Computed values

Si2H2Cl4 (P21/c) (+1% uniaxial strain along [001]) was studied in r2SCAN+rVV10 (remark: doubtful), where its hole mass (harmonic mean over directions) equals 6.675 m_e.